{"formula": "In2ZnPt2", "sg": "P-3m1, no. 164", "xc": "r2SCAN meta-GGA", "5p-projected electron count per In site in the occupied bands": 2.2, "barycentre of the filled part of the In 5p band referenced to the Fermi energy [eV]": -3.75}
{"formula": "Gd2Sr2Ge2O", "sg": "I4/mmm, no. 139", "xc": "r2SCAN meta-GGA", "5d-projected electron count per Gd site in the occupied bands": 1.8, "barycentre of the filled part of the Gd 5d band referenced to the Fermi energy [eV]": -2.96, "4f-projected electron count per Gd site in the occupied bands": 7.1, "barycentre of the filled part of the Gd 4f band referenced to the Fermi energy [eV]": -5.40, "4s-projected electron count per Ge site in the occupied bands": 1.5, "barycentre of the filled part of the Ge 4s band referenced to the Fermi energy [eV]": -7.72}
{"formula": "Mg8Zn2In", "sg": "C2/m", "xc": "r2SCAN meta-GGA", "3d-projected electron count per Zn site in the occupied bands": 10, "barycentre of the filled part of the Zn 3d band referenced to the Fermi energy [eV]": -7.67, "5s-projected electron count per In site in the occupied bands": 1.7, "barycentre of the filled part of the In 5s band referenced to the Fermi energy [eV]": -5.69, "5p-projected electron count per In site in the occupied bands": 3.8, "barycentre of the filled part of the In 5p band referenced to the Fermi energy [eV]": -2.47}
{"formula": "Zn3Hf", "sg": "P6_3/mmc, no. 194", "xc": "r2SCAN meta-GGA", "5d-projected electron count per Hf site in the occupied bands": 4.1, "barycentre of the filled part of the Hf 5d band referenced to the Fermi energy [eV]": -2.19, "3d-projected electron count per Zn site in the occupied bands": 9.9, "barycentre of the filled part of the Zn 3d band referenced to the Fermi energy [eV]": -7.59}
{"formula": "TaCuSr2O6", "sg": "Fm-3m, no. 225", "xc": "r2SCAN meta-GGA", "3d-projected electron count per Cu site in the occupied bands": 8.8, "occupied Cu 3d band center relative to the valence band maximum [eV]": -3.56, "5d-projected electron count per Ta site in the occupied bands": 2.4, "occupied Ta 5d band center relative to the valence band maximum [eV]": -3.70, "2p-projected electron count per O site in the occupied bands": 5.1, "occupied O 2p band center relative to the valence band maximum [eV]": -2.21}
{"formula": "NASICON-type Na3Sc2P3O12", "sg": "Cc, no. 9", "xc": "r2SCAN meta-GGA", "3d-projected electron count per Sc site in the occupied bands": 1.2, "occupied Sc 3d band center relative to the valence band maximum [eV]": -3.34, "3p-projected electron count per P site in the occupied bands": 1.0, "occupied P 3p band center relative to the valence band maximum [eV]": -4.85, "2p-projected electron count per O site in the occupied bands": 5.1, "occupied O 2p band center relative to the valence band maximum [eV]": -2.51}
{"formula": "LiInZrSe3", "sg": "Cmcm", "xc": "r2SCAN meta-GGA", "5s-projected electron count per In site in the occupied bands": 1.8, "occupied In 5s band center relative to the valence band maximum [eV]": -3.08, "5p-projected electron count per In site in the occupied bands": 1.0, "4d-projected electron count per Zr site in the occupied bands": 2.6, "4p-projected electron count per Se site in the occupied bands": 4.7, "occupied Se 4p band center relative to the valence band maximum [eV]": -2.51}
{"formula": "CaVO5As", "sg": "P2_1, no. 4", "xc": "r2SCAN meta-GGA", "3d-projected electron count per V site in the occupied bands": 3.2, "occupied V 3d band center relative to the valence band maximum [eV]": -2.97, "4s-projected electron count per As site in the occupied bands": 0.5, "occupied As 4s band center relative to the valence band maximum [eV]": -11.89, "4p-projected electron count per As site in the occupied bands": 1.2, "occupied As 4p band center relative to the valence band maximum [eV]": -8.29}
{"formula": "Zn2Pt9Mg", "sg": "P4/mmm, no. 123", "xc": "r2SCAN meta-GGA", "5d-projected electron count per Pt site in the occupied bands": 9.0, "barycentre of the filled part of the Pt 5d band referenced to the Fermi energy [eV]": -3.34, "3d-projected electron count per Zn site in the occupied bands": 10, "barycentre of the filled part of the Zn 3d band referenced to the Fermi energy [eV]": -7.14}
{"formula": "MnInF4", "sg": "P-1", "xc": "r2SCAN+U", "3d-projected electron count per Mn site in the occupied bands": 5.1, "occupied Mn 3d band center relative to the valence band maximum [eV]": -2.39, "5s-projected electron count per In site in the occupied bands": 0.9, "occupied In 5s band center relative to the valence band maximum [eV]": -4.04, "5p-projected electron count per In site in the occupied bands": 0.8, "occupied In 5p band center relative to the valence band maximum [eV]": -4.06}
{"formula": "AlPd5Si", "sg": "P4/mmm, no. 123", "xc": "r2SCAN meta-GGA", "4d-projected electron count per Pd site in the occupied bands": 9.3, "barycentre of the filled part of the Pd 4d band referenced to the Fermi energy [eV]": -2.98, "3p-projected electron count per Al site in the occupied bands": 1.9, "barycentre of the filled part of the Al 3p band referenced to the Fermi energy [eV]": -3.71, "3p-projected electron count per Si site in the occupied bands": 2.7, "barycentre of the filled part of the Si 3p band referenced to the Fermi energy [eV]": -4.05}
{"formula": "LaHgSi", "sg": "Cmcm", "xc": "r2SCAN meta-GGA", "5d-projected electron count per La site in the occupied bands": 2.4, "barycentre of the filled part of the La 5d band referenced to the Fermi energy [eV]": -2.53, "4f-projected electron count per La site in the occupied bands": 0.2, "barycentre of the filled part of the La 4f band referenced to the Fermi energy [eV]": -1.87, "5d-projected electron count per Hg site in the occupied bands": 9.9, "barycentre of the filled part of the Hg 5d band referenced to the Fermi energy [eV]": -7.73}
{"formula": "stannite CdCu2GeS4", "xc": "r2SCAN meta-GGA", "4p-projected electron count per Ge site in the occupied bands": 2.2, "3p-projected electron count per S site in the occupied bands": 4.8, "occupied S 3p band center relative to the valence band maximum [eV]": -4.06}
{"formula": "In2Pt9La", "sg": "R-3m, no. 166", "xc": "r2SCAN meta-GGA", "5d-projected electron count per La site in the occupied bands": 2.0, "barycentre of the filled part of the La 5d band referenced to the Fermi energy [eV]": -3.23, "4f-projected electron count per La site in the occupied bands": 0.2, "barycentre of the filled part of the La 4f band referenced to the Fermi energy [eV]": -1.90, "5d-projected electron count per Pt site in the occupied bands": 8.9, "barycentre of the filled part of the Pt 5d band referenced to the Fermi energy [eV]": -3.19}
{"formula": "AlZnLa", "sg": "Imma, no. 74", "xc": "r2SCAN meta-GGA", "3p-projected electron count per Al site in the occupied bands": 2.4, "barycentre of the filled part of the Al 3p band referenced to the Fermi energy [eV]": -2.54}
{"formula": "C12H9BBr6MoN4O2", "sg": "P-1, no. 2", "xc": "r2SCAN+rVV10", "4d-projected electron count per Mo site in the occupied bands": 4.9, "occupied Mo 4d band center relative to the valence band maximum [eV]": -2.03, "2p-projected electron count per B site in the occupied bands": 2.1, "occupied B 2p band center relative to the valence band maximum [eV]": -4.70, "2p-projected electron count per C site in the occupied bands": 2.5, "occupied C 2p band center relative to the valence band maximum [eV]": -5.34}
{"formula": "IrCa2Si3", "sg": "Fmmm, no. 69", "xc": "r2SCAN meta-GGA", "5d-projected electron count per Ir site in the occupied bands": 8.4, "barycentre of the filled part of the Ir 5d band referenced to the Fermi energy [eV]": -2.49, "3p-projected electron count per Si site in the occupied bands": 3.2, "barycentre of the filled part of the Si 3p band referenced to the Fermi energy [eV]": -3.06}
{"formula": "CaGaTeO6", "sg": "P-31c", "xc": "r2SCAN meta-GGA", "4s-projected electron count per Ga site in the occupied bands": 0.5, "barycentre of the filled part of the Ga 4s band referenced to the Fermi energy [eV]": -5.42, "4p-projected electron count per Ga site in the occupied bands": 0.7, "barycentre of the filled part of the Ga 4p band referenced to the Fermi energy [eV]": -3.43, "5s-projected electron count per Te site in the occupied bands": 0.7, "barycentre of the filled part of the Te 5s band referenced to the Fermi energy [eV]": -8.87}
{"formula": "CrUB4", "sg": "Pbam, no. 55", "xc": "r2SCAN meta-GGA", "2p-projected electron count per B site in the occupied bands": 2.3, "barycentre of the filled part of the B 2p band referenced to the Fermi energy [eV]": -4.56}
{"formula": "PbGdF5", "sg": "C2/c", "xc": "r2SCAN meta-GGA", "6s-projected electron count per Pb site in the occupied bands": 1.9, "occupied Pb 6s band center relative to the valence band maximum [eV]": -4.04, "6p-projected electron count per Pb site in the occupied bands": 0.6, "occupied Pb 6p band center relative to the valence band maximum [eV]": -3.04, "5d-projected electron count per Gd site in the occupied bands": 1.0, "occupied Gd 5d band center relative to the valence band maximum [eV]": -2.99}
{"formula": "In3Ni2Sr", "sg": "Cmcm, no. 63", "xc": "r2SCAN meta-GGA", "3d-projected electron count per Ni site in the occupied bands": 8.9, "barycentre of the filled part of the Ni 3d band referenced to the Fermi energy [eV]": -1.64, "5s-projected electron count per In site in the occupied bands": 1.2, "barycentre of the filled part of the In 5s band referenced to the Fermi energy [eV]": -5.99, "5p-projected electron count per In site in the occupied bands": 2.5, "barycentre of the filled part of the In 5p band referenced to the Fermi energy [eV]": -2.93}
{"formula": "TlCr(SeO4)2", "sg": "P-3", "xc": "r2SCAN meta-GGA", "4p-projected electron count per Se site in the occupied bands": 1.4, "occupied Se 4p band center relative to the valence band maximum [eV]": -6.53, "2p-projected electron count per O site in the occupied bands": 4.9, "occupied O 2p band center relative to the valence band maximum [eV]": -3.42}
{"formula": "SbI2F6", "sg": "P-1, no. 2", "xc": "r2SCAN+rVV10", "5s-projected electron count per Sb site in the occupied bands": 0.6, "occupied Sb 5s band center relative to the valence band maximum [eV]": -9.33, "5p-projected electron count per Sb site in the occupied bands": 0.8, "occupied Sb 5p band center relative to the valence band maximum [eV]": -6.18, "5p-projected electron count per I site in the occupied bands": 4.4, "occupied I 5p band center relative to the valence band maximum [eV]": -2.52}
{"formula": "FeCuIBr3", "sg": "P1, no. 1", "xc": "r2SCAN+U+rVV10", "4p-projected electron count per Br site in the occupied bands": 5.5, "occupied Br 4p band center relative to the valence band maximum [eV]": -2.95}